Calculated properties

Ag₂Au (#189) / r2SCAN / density of states within about 0.4 eV of the Fermi energy: 0.258 states/eV per atom
Hg₃Cs₂Se₄ (#12) / PBEsol / a-axis lattice constant: 13.74 Å / lattice parameter b: 14.48 Å / unit cell dimension c: 6.523 Å
1T-CrSe₂ / r²SCAN+rVV10 / magnetization M: 0.77 Bohr magnetons per atom
Hf4C3S (P63/mmc) / SCAN+rVV10 / density of states within about 0.4 eV of the Fermi energy: 0.265 states/eV per atom
CuZr₂Te₄ (#141), Li atom occupying a Cu lattice site (Li_{Cu}), 1 in 4 / r2SCAN / a-axis lattice constant: 8.308 Å / unit cell dimension c: 11.79 Å / mean distance between the dopant and its 4 nearest neighbours: 2.629 Å / ΔV_atom/V_atom: 1.250 %
triclinic TaBiO₄, Fe atom occupying a Ta lattice site (Fe_{Ta}) (site 1 of 2), 1 in 4 / MS0 / M_tot per cell: 3.001 μ_B / maximum local spin moment: 2.076 μ_B
HgCdMg₂Se₄ (#121) / SCAN (remark: doubtful: it includes the strain energy of another functional's geometry) / formation energy from the elements: -0.93 eV/atom
Zr₃SOSe₃Te (#8) / rev-vdW-DF2 / formation energy from the elements: -1.64 eV/atom
ZrTl₂Br₆ (#12) / r2SCAN / m_h* (harmonic average over directions): 1.469 mₑ
La2Pd2Bi (P4/mbm), neutral La vacancy, 30-atom cell, from the pure elements / r²SCAN+SOC (remark: doubtful: it includes the strain energy of another functional's geometry) / energy of formation: 3.31 eV
NiZrHf₂ (#62) / PET-OMat-S (machine-learned potential) (remark: without LO-TO splitting) / highest optical phonon frequency at Γ: 206 cm^-1
InBr₃ (#12) / HSE06+D3 / calculated electronic band gap: 3.84 eV
Hf3TiN4 (C2/m), O substituting for N (site 1 of 5), 1 in 24 / HSE06 / density of states within about 0.4 eV of the Fermi energy: 0.302 states/eV per atom
(010)-oriented CdLiCsO₂ surface (#2), 16.9 Å film / PBEsol / ionization energy: 3.80 eV
ZrNa₂Ge₂SO₆ (#1), far pair / MACE-MPA-0 (machine-learned potential) / defect pairing energy (negative when pairing is favourable): 0.663 eV
ZrBi (P213), neutral Zr interstitial, 32-atom cell, Zr-rich / r2SCAN / energy of formation: 4.33 eV